YAgTe2 (yttrium silver telluride) (space group P21/c) was studied in r²SCAN+rVV10 shifted to the HSE06 gap, where its refractive index n (λ → ∞) equals 3.08, its optical dielectric constant equals 9.46, its index of refraction at 589 nm equals 3.82, its Δn (long-wavelength limit) equals 0.096, its optical anisotropy Δn (589 nm) equals 0.463 and its threshold energy for direct absorption of 1 per micrometer equals 1.36 eV.
FrK2Ga9 intermetallic (space group I-4m2) was studied in r²SCAN shifted to the HSE06 gap, where its refractive index n (λ → ∞) equals 5.17, its optical dielectric constant equals 26.7, its index of refraction at 589 nm equals 4.82, its Δn (long-wavelength limit) equals 0.315, its optical anisotropy Δn (589 nm) equals 1.885 and its threshold energy for direct absorption of 1 per micrometer equals 0.62 eV.
Within r²SCAN+rVV10 shifted to the HSE06 gap, PdGa2I8 (space group C2/m) is found to have a refractive index n (λ → ∞) of 2.29, an optical dielectric constant of 5.26, an index of refraction at 589 nm of 2.78, a Δn (long-wavelength limit) of 0.315, an optical anisotropy Δn (589 nm) of 0.873 and a threshold energy for direct absorption of 1 per micrometer of 2.09 eV.
Within r²SCAN+U+rVV10 shifted to the HSE06 gap, Tl3V2Cl7 (thallium vanadium chloride) (space group Cmmm) is found to have a refractive index n (λ → ∞) of 2.04, an optical dielectric constant of 4.17, an index of refraction at 589 nm of 2.11, a Δn (long-wavelength limit) of 0.014, an optical anisotropy Δn (589 nm) of 0.016 and an Abbe number (ν_d) of 21.
Within r²SCAN+rVV10 shifted to the HSE06 gap, C15H15NO2 (space group P-1) is found to have a refractive index n (λ → ∞) of 1.97, an optical dielectric constant of 3.88, an index of refraction at 589 nm of 2.22, a Δn (long-wavelength limit) of 0.750, an optical anisotropy Δn (589 nm) of 1.143 and a threshold energy for direct absorption of 1 per micrometer of 2.43 eV.
C4H4BaO6 (space group P212121) was studied in r²SCAN+rVV10 shifted to the HSE06 gap, where its refractive index n (λ → ∞) equals 1.66, its optical dielectric constant equals 2.75, its index of refraction at 589 nm equals 1.67, its Δn (long-wavelength limit) equals 0.063, its optical anisotropy Δn (589 nm) equals 0.067 and its Abbe number (ν_d) equals 62.
Within r²SCAN shifted to the HSE06 gap, KNa4CuO2Se (space group P4/mmm) is found to have a refractive index n (λ → ∞) of 1.81, an optical dielectric constant of 3.26, an index of refraction at 589 nm of 1.88, a Δn (long-wavelength limit) of 0.050, an optical anisotropy Δn (589 nm) of 0.050 and an Abbe number (ν_d) of 13.
LuCrO4 (lutetium chromium oxide) (space group I4122) was studied in r²SCAN+U shifted to the HSE06 gap, where its refractive index n (λ → ∞) equals 2.24, its optical dielectric constant equals 5.01, its index of refraction at 589 nm equals 2.82, its Δn (long-wavelength limit) equals 0.157, its optical anisotropy Δn (589 nm) equals 0.001 and its threshold energy for direct absorption of 1 per micrometer equals 2.27 eV.
FeAlTiO5 (iron aluminum titanium oxide) (space group Cmc21) was studied in r²SCAN+U shifted to the HSE06 gap, where its refractive index n (λ → ∞) equals 2.07, its optical dielectric constant equals 4.27, its index of refraction at 589 nm equals 2.13, its Δn (long-wavelength limit) equals 0.089, its optical anisotropy Δn (589 nm) equals 0.104 and its Abbe number (ν_d) equals 21.
Within r²SCAN shifted to the HSE06 gap, YAuSe2 (space group P-421m) is found to have a refractive index n (λ → ∞) of 3.06, an optical dielectric constant of 9.39, an index of refraction at 589 nm of 3.47, a Δn (long-wavelength limit) of 0.209, an optical anisotropy Δn (589 nm) of 0.174 and a threshold energy for direct absorption of 1 per micrometer of 1.26 eV.
Within r²SCAN shifted to the HSE06 gap, Bi3NbO7 (bismuth niobium oxide) (space group C2221) is found to have a refractive index n (λ → ∞) of 2.44, an optical dielectric constant of 5.93, an index of refraction at 589 nm of 2.56, a Δn (long-wavelength limit) of 0.043, an optical anisotropy Δn (589 nm) of 0.041 and an Abbe number (ν_d) of 15.
Li4Ga3Si3O12Cl (space group P-43n) was studied in r²SCAN shifted to the HSE06 gap, where its refractive index n (λ → ∞) equals 1.58, its optical dielectric constant equals 2.48, its index of refraction at 589 nm equals 1.59, its Abbe number (ν_d) equals 62, its threshold energy for direct absorption of 1 per micrometer equals 6.31 eV and its calculated optical absorption onset relative to E_g equals 0.06 eV.
Within r²SCAN shifted to the HSE06 gap, InPO4 (space group I-4) is found to have a refractive index n (λ → ∞) of 1.54, an optical dielectric constant of 2.38, an index of refraction at 589 nm of 1.56, a Δn (long-wavelength limit) of 0.019, an optical anisotropy Δn (589 nm) of 0.020 and an Abbe number (ν_d) of 53. In the lab, InPO4 (orthorhombic, Cmcm) shows a refractive index of 1.608 (least principal value).
Within r²SCAN shifted to the HSE06 gap, K2Sr3Si3O10 (space group C2/c) is found to have a refractive index n (λ → ∞) of 1.65, an optical dielectric constant of 2.71, an index of refraction at 589 nm of 1.66, a Δn (long-wavelength limit) of 0.003, an optical anisotropy Δn (589 nm) of 0.003 and an Abbe number (ν_d) of 66.
Within r²SCAN+rVV10 shifted to the HSE06 gap, C15H8BrNS2 (space group P-1) is found to have a refractive index n (λ → ∞) of 2.02, an optical dielectric constant of 4.08, an index of refraction at 589 nm of 2.16, a Δn (long-wavelength limit) of 0.752, an optical anisotropy Δn (589 nm) of 0.984 and a threshold energy for direct absorption of 1 per micrometer of 2.84 eV.
Within r²SCAN shifted to the HSE06 gap, BaGePoO6 (space group P-6c2) is found to have a refractive index n (λ → ∞) of 1.95, an optical dielectric constant of 3.79, an index of refraction at 589 nm of 2.01, a Δn (long-wavelength limit) of 0.102, an optical anisotropy Δn (589 nm) of 0.129 and an Abbe number (ν_d) of 17.